{"formula": "amorphous Si3N4 (NH2: 4.3 nm⁻², NH: 4.3 nm⁻²)", "case": "surface Si atom (bonded to 3 N, and to O of the adsorbate; 2.4 Å below the adsorbate-free surface's top heavy atom) beside reacted W(CO)6 (inserted into a surface Si-N bond), coverage 0.86 per nm²", "xc": "r²SCAN+rVV10", "remark": "one small patch, and a learned potential made the glass; the surface is metastable, as it has a lower form; other products may be lower", "shortest bond length Si-N [Å]": 1.68, "longest bond length Si-N [Å]": 1.71, "bond length Si-O (to the adsorbate) [Å]": 1.69}